1. HRuSiY (P4/nmm), wavelength: 633, thickness: 10: r2SCAN, for the best-conducting or the mean polarisation ħω_p of the lowest plasmon (most conductive polarisation or polarisation average) 17.85 eV
2. Cu3K2Se3 (P-62m), wavelength: 633, thickness: 10: r2SCAN, for the best-conducting or the mean polarisation ħω_p of the lowest plasmon (most conductive polarisation or polarisation average) 1.77 eV
3. FO3Ti2 (Amm2): r2SCAN+rVV10, for the best-conducting or the mean polarisation ħω_p of the lowest plasmon (most conductive polarisation or polarisation average) 1.49 eV
4. Cu3Al (I4/mmm): r2SCAN, for the best-conducting or the mean polarisation ħω_p of the lowest plasmon (most conductive polarisation or polarisation average) 17.93 eV
5. Cu2MgY2 (P4/mbm): r2SCAN, for the best-conducting or the mean polarisation ħω_p of the lowest plasmon (most conductive polarisation or polarisation average) 12.62 eV
6. C2CrSc (P63/mmc): r2SCAN, for the best-conducting or the mean polarisation (remark: above a zero of ε1 at 1.44 eV that is too damped to count) ħω_p of the lowest plasmon (most conductive polarisation or polarisation average) 11.50 eV
7. BaPt2Al2 (P4/nmm), wavelength: 633, thickness: 10: PBEsol, for the best-conducting or the mean polarisation (remark: above a zero of ε1 at 6.02 eV that is too damped to count) ħω_p of the lowest plasmon (most conductive polarisation or polarisation average) 11.85 eV
8. N2SbTh2 (I4/mmm): r2SCAN+rVV10, for the best-conducting or the mean polarisation ħω_p of the lowest plasmon (most conductive polarisation or polarisation average) 8.23 eV